Q: What does r2SCAN+rVV10 give for the band of the O-H stretch of hydrogen-bonded OH bonded to Ga and In (the lower in wavenumber of 2 such; one mode per cell) at the reacting site before the step O-H* + O-WF5* → (O)2WF4* + HF (earlier: WF6 binds at O-H and loses F as HF) on amorphous InGaZnO4 with 6.9 OH per nm² (1.2 nm² cell) (remark: not checked against measurements; one small patch, and a learned potential made the glass)?
A: The IR intensity per cell with the field normal to the surface is 15 km/mol.

Task: estimate the rev-vdW-DF2 result for the band of the C-C stretch of CH3 bonded to C (mixed with the skeletal bend at C bonded to three C and Hf; 2 modes per cell) at the reacting site after the step Si-H* + Hf(MeCp)2Me(OMe) → Si-Hf(MeCp)2(OMe)* + CH4 on H-passivated Si(100)-2×1 surface made up of H–Si–Si–H dimers (slab model with a cell area of 1.2 nm²) (remark: not checked against measurements; the product may have lower forms).
Answer: IR intensity per cell with the field normal to the surface 0.2 km/mol

Q: What does PBEsol give for the band of the O-H stretch of weakly hydrogen-bonded OH bonded to Si (one mode per cell) at the reacting site after the step O-Hf(OMe)3* + H2S → O-Hf(OMe)2(SH)* + MeOH (earlier: Hf(OMe)4 monomer binds at O-H and loses OMe as MeOH) on α-cristobalite SiO₂(101) surface with 4.9 single silanol groups per nm² (slab model with a cell area of 1.6 nm²) (remark: not checked against measurements; the product may have lower forms)?
A: The IR intensity per cell with the field normal to the surface is 280 km/mol.

Task: estimate the rev-vdW-DF2 result for the band of the rock of CH3 bonded to C (mixed with the N-C stretch of CH2 bonded to C and N; C-C stretch of CH3 bonded to C; the 2nd highest in wavenumber of 3 such; one mode per cell) at the reacting site after the step Hf(NEtMe)4 → Hf(NEtMe)3* + NEtMe* on bare Ge(100), with buckled dimers (p(2×2)) (1.3 nm² cell) (remark: not checked against measurements; the product may have lower forms).
Answer: IR intensity per cell with the field normal to the surface 21 km/mol

Q: What does PBEsol give for the band of the antisymmetric W-F stretch of F bonded to Ru and W (the higher in wavenumber of 2 such; one mode per cell) at the reacting site before the step WF5* → WF4* + F* (earlier: WF6 dissociates at its bond to F) on bare Ru(0001) (1.0 nm² cell) (remark: not checked against measurements)?
A: The IR intensity per cell with the field normal to the surface is 0.0 km/mol.

Task: estimate the rev-vdW-DF2 result for the band of the torsion of OH bonded to Hf (mixed with the motion of the slab's own bonds; one mode per cell) at the reacting site before the step O-H* + Si2Cl6 → O-Si(SiCl3)Cl2* + HCl (SiCl3 = trichlorosilyl) on hydroxylated m-HfO₂(1̄11) (2.3 terminal OH and 2.3 μ-OH per nm²) (slab model with a cell area of 1.3 nm²) (remark: not checked against measurements; less sure, as it couples to atoms that were held).
Answer: IR intensity per cell with the field normal to the surface 17 km/mol

Task: estimate the rev-vdW-DF2 result for the band of the Si-N stretch of NH2 bonded to Hf and Si (the higher in wavenumber of 2 such; one mode per cell) at the reacting site after the step N-H* + N-Hf(NH2)3* → (N)2Hf(NH2)2* + NH3 (earlier: HfCl4 binds at N-H and loses Cl as HCl, then NH3 replaces the grafted group's Cl with NH2, releasing HCl (three times)) on β-Si₃N₄(0001) with 6.0 NH₂/nm² and 6.0 NH/nm² (slab model with a cell area of 1.5 nm²) (remark: not checked against measurements; the product may have lower forms).
Answer: IR intensity per cell with the field normal to the surface 22 km/mol

Task: estimate the rev-vdW-DF2 result for the band of the antisymmetric C-H stretch of CH3 bonded to N (4 modes per cell) at the reacting site after the step SiMe3* → SiMe2* + Me* (earlier: SiMe3(NMe2) dissociates at its bond to NMe2) on adsorbate-free Al(111) (slab model with a cell area of 1.1 nm²) (remark: not checked against measurements; the product may have lower forms).
Answer: IR intensity per cell with the field normal to the surface 16 km/mol

Q: What does rev-vdW-DF2 give for the band of the bend of CH bonded to two C and W (mixed with the C-C stretch of CH bonded to two C and W; the 7th highest in wavenumber of 7 such; 3 modes per cell) at the reacting site after the step aniline → NHPh* + H* (aniline dissociates at a bond to H) on adsorbate-free W(110) (slab model with a cell area of 1.1 nm²) (remark: not checked against measurements; the product may have lower forms)?
A: The IR intensity per cell with the field normal to the surface is 4.8 km/mol.

Task: estimate the rev-vdW-DF2 result for the band of the O-H stretch of weakly hydrogen-bonded OH bonded to two Al (the higher in wavenumber of 2 such; one mode per cell) at the reacting site before the step O-H* + O-SiMe2(NMe2)* → (O)2SiMe2* + HNMe2 (earlier: SiMe2(NMe2)2 binds at O-H and loses NMe2 as HNMe2) on hydroxylated alpha-Al₂O₃ (0001) carrying 15.3 × 10¹⁴ bridging OH/cm² (slab model with a cell area of 1.4 nm²) (remark: not checked against measurements).
Answer: IR intensity per cell with the field normal to the surface 34 km/mol

Task: estimate the r2SCAN+rVV10 result for the band of the Mo-F stretch of F bonded to Mo and W (one mode per cell) at the reacting site before the step WF4* → WF3* + F* (earlier: WF6 dissociates at its bond to F, then the fragment gives F to the face) on adsorbate-free Mo(110) (slab model with a cell area of 1.1 nm²) (remark: not checked against measurements).
Answer: IR intensity per cell with the field normal to the surface 2.2 km/mol